formula & space group & system & method & remark & result \\
\hline
strontium hexafluoroaurate(V) & P-4m2 & hole transport & HSE06 + spin-orbit coupling & The holes are so heavy that they may hop rather than move in bands, which the calculation assumes & largest ratio of power factor to scattering time at 300 K 9.3 ×10¹⁰ W/(m K² s); largest ratio of power factor to scattering time at 600 K 14 ×10¹⁰ W/(m K² s); largest ratio of power factor to scattering time at 900 K 14 ×10¹⁰ W/(m K² s) \\
CsNb(PO$_4$)$_2$ & C2/m & conduction-band electrons & HSE06 + spin-orbit coupling & - & (S²σ/τ)_max at T = 300 K subject to abs(S) ≥ 100 μV/K 10 ×10¹⁰ W/(m K² s) \\
barium metaniobate & Pmma & conduction-band electrons & r2SCAN + spin-orbit coupling & - & largest ratio of power factor to scattering time at 300 K 12 ×10¹⁰ W/(m K² s); largest ratio of power factor to scattering time at 600 K 24 ×10¹⁰ W/(m K² s); largest ratio of power factor to scattering time at 900 K 37 ×10¹⁰ W/(m K² s) \\
BaLaCuTe$_2$Se & Cmcm & conduction-band electrons & HSE06 + spin-orbit coupling & - & largest ratio of power factor to scattering time at 300 K 3.1 ×10¹⁰ W/(m K² s); largest ratio of power factor to scattering time at 600 K 8.6 ×10¹⁰ W/(m K² s); largest ratio of power factor to scattering time at 900 K 15 ×10¹⁰ W/(m K² s) \\
YAgSeS & P21 & electrons & r2SCAN + spin-orbit coupling & - & largest ratio of power factor to scattering time at 300 K 10 ×10¹⁰ W/(m K² s); largest ratio of power factor to scattering time at 600 K 35 ×10¹⁰ W/(m K² s); largest ratio of power factor to scattering time at 900 K 63 ×10¹⁰ W/(m K² s) \\
Cu2CdGeTe2S2 & Fmm2 & holes & HSE06 + spin-orbit coupling & - & largest ratio of power factor to scattering time at 300 K 16 ×10¹⁰ W/(m K² s); largest ratio of power factor to scattering time at 600 K 42 ×10¹⁰ W/(m K² s); largest ratio of power factor to scattering time at 900 K 63 ×10¹⁰ W/(m K² s) \\
Ba$_2$SrSnO & Imma & hole transport & r2SCAN + spin-orbit coupling & The undoped crystal's own electrons and holes change the coefficient by 10 μV/K or more up to 10¹⁹ per cm³ at 300 K, up to 10²⁰ at 600 K and up to 10²⁰ at 900 K, and the second set's often at heavier doping and lower temperature too. Those values, of which some even have their sign reversed, hang on the overlap, and on giving electrons and holes the same relaxation time. r2SCAN can close a real gap. HSE06 gives these bands no gap & largest ratio of power factor to scattering time at 300 K 4.0 ×10¹⁰ W/(m K² s); largest ratio of power factor to scattering time at 600 K 13 ×10¹⁰ W/(m K² s); largest ratio of power factor to scattering time at 900 K 27 ×10¹⁰ W/(m K² s) \\
HfS2 & R-3m & electrons & HSE06 + spin-orbit coupling & - & largest ratio of power factor to scattering time at 300 K 18 ×10¹⁰ W/(m K² s); largest ratio of power factor to scattering time at 600 K 45 ×10¹⁰ W/(m K² s); largest ratio of power factor to scattering time at 900 K 83 ×10¹⁰ W/(m K² s) \\
CuSi$_2$P$_3$ & Cc & conduction-band electrons & r2SCAN + spin-orbit coupling & The undoped crystal's own electrons and holes change the coefficient by 10 μV/K or more up to 10¹⁸ per cm³ at 600 K and up to 10¹⁹ at 900 K, and the second set's often at heavier doping and lower temperature too. Those values hang on the gap, and on giving electrons and holes the same relaxation time. r2SCAN usually makes a gap too narrow. HSE06 gives these bands a gap of 0.98 eV & (S²σ/τ)_max at T = 300 K subject to abs(S) ≥ 100 μV/K 9.6 ×10¹⁰ W/(m K² s) \\
In2SeS & R3m & holes & r2SCAN + spin-orbit coupling & The undoped crystal's own electrons and holes change the coefficient by 10 μV/K or more up to 10¹⁸ per cm³ at 300 K, up to 10¹⁹ at 600 K and up to 10²⁰ at 900 K, and the second set's often at heavier doping and lower temperature too. Those values, of which some even have their sign reversed, hang on the gap, and on giving electrons and holes the same relaxation time. r2SCAN usually makes a gap too narrow. HSE06 gives these bands a gap of 0.49 eV & largest ratio of power factor to scattering time at 300 K 11 ×10¹⁰ W/(m K² s); largest ratio of power factor to scattering time at 600 K 25 ×10¹⁰ W/(m K² s); largest ratio of power factor to scattering time at 900 K 41 ×10¹⁰ W/(m K² s) \\
Na$_{14}$Cd$_2$O$_9$ & P-3 & conduction-band electrons & HSE06 + spin-orbit coupling & - & largest ratio of power factor to scattering time at 300 K 2.5 ×10¹⁰ W/(m K² s); largest ratio of power factor to scattering time at 600 K 7.0 ×10¹⁰ W/(m K² s); largest ratio of power factor to scattering time at 900 K 13 ×10¹⁰ W/(m K² s) \\
Mg$_2$ZrSnO$_6$ & R3 & conduction-band electrons & r2SCAN + spin-orbit coupling & - & largest ratio of power factor to scattering time at 300 K 13 ×10¹⁰ W/(m K² s); largest ratio of power factor to scattering time at 600 K 34 ×10¹⁰ W/(m K² s); largest ratio of power factor to scattering time at 900 K 46 ×10¹⁰ W/(m K² s) \\